* BaP$_8$ (space group P$\bar{1}$, triclinic), phosphorus-site oxygen, site 2i at 0.1 0.38 0.67: DFT-HSE06 ε(−/+) − E$_v$ 0.55 eV, E$_c$ − ε(−/+) 0.90 eV
* aluminum nitride, aluminum-site magnesium paired with aluminum-site zinc: DFT-HSE06 M$_{tot}$ (q = 0) 2 μB, M$_{tot}$ (q = -1) 1 μB, M$_{tot}$ (q = -2) 0 μB
* Na$_2$PtSe$_2$ (space group Cmc2$_1$, orthorhombic), missing selenium atom, site 4a at 0 0.05 0.26: r2SCAN with HSE06 band edges (remark: further charges may be stable) no. of unpaired electrons for defect charge 0 0.00, no. of unpaired electrons for defect charge -1 1, no. of unpaired electrons for defect charge -2 0.00
* magnesium tin nitride (space group I$\bar{4}$2d, tetragonal), nitrogen-site carbon, in equilibrium with the phases into which the crystal would decompose: r2SCAN with HSE06 band edges formation energy at the VBM for charge state +1 3.73 eV, formation energy at the VBM for charge state 0 4.33 eV, formation energy at the VBM for charge state -1 6.11 eV
* tetragonal BTO (space group P4mm, tetragonal), (210) facet, outermost layer half a layer of BaO, subsurface TiO$_2$, from the bulk band edges: DFT-HSE06 valence band maximum below the vacuum level 5.9 eV
* ordered Mg$_{0.5}$Cd$_{0.5}$Se (space group P3m1, trigonal), magnesium-site vanadium: r2SCAN+rVV10 with HSE06 band edges ε(0/+) − E$_v$ 1.47 eV, donor ionization energy (0/+) 0.90 eV
* scheelite-type hafnium germanate, missing oxygen atom: DD-RSH-CAM (remark: further charges may be stable) ε(0/2+) − E$_v$ 3.89 eV, E$_c$ − ε(0/2+) 3.74 eV
* SrRh$_2$P$_2$ (space group I4/mmm, tetragonal), (001) facet, outermost layer Sr, subsurface P: DFT-r2SCAN work function φ 3.1 eV
* ScFe$_6$Ge$_4$ (space group R$\bar{3}$m, rhombohedral), (10$\bar{1}$1) facet, outermost layer Sc, subsurface Fe and, on the other side, outermost layer FeGe, subsurface Ge: DFT-r2SCAN average surface formation energy 1.53 J/m2, mean direction-averaged surface stress (tensile positive) 2.0 N/m
* Ti$_5$Si$_4$ (space group P4$_1$2$_1$2, tetragonal), (100) facet, outermost layer Si, subsurface half a layer of Ti and Ti$_2$Si: DFT-r2SCAN mean tensile surface stress (τ$_{11}$ + τ$_{22}$)/2 2.1 N/m
* MgCN2 (space group R-3m), Li on Mg's site: DD-RSH-CAM (remark: further charges may be stable) acceptor ionization energy (−/0) 1.14 eV, E$_c$ − ε(−/0) 5.59 eV
* Nb2Co21B6 (space group Fm-3m), (111) surface, ending in 3 Co over 3 Co and 3 B: DFT-r2SCAN work function φ 4.5 eV
* HfNiZn$_5$ (space group P4/mmm, tetragonal), (001) facet, outermost layer half a layer of Ni, subsurface 2 Zn: DFT-r2SCAN work function φ 4.0 eV
* epsilon-Bi2O3 (space group Pccn), Pb on Bi's site, in the growth that favours it most: r2SCAN with HSE06 band edges (remark: further charges may be stable) formation energy for E$_F$ in the middle of the band gap 0.41 eV
* AgZnVO$_4$ (space group I$\bar{4}$, tetragonal), oxygen-site fluorine: DFT-HSE06 ε(0/+) − E$_v$ 2.22 eV, donor ionization energy (0/+) 1.55 eV
* hexagonal yttrium indium oxide (space group P6$_3$cm, hexagonal), missing yttrium atom, site 4b at 1/3 2/3 0.04: DFT-HSE06 (remark: further charges may be stable) ε(3−/2−) − E$_v$ 1.48 eV, E$_c$ − ε(3−/2−) 2.11 eV